perovskite SrTaO2N by r2SCAN → electron effective mass 0.50 m0
NaAgY2S4 [R-3m] by r2SCAN → electron effective mass 0.87 m0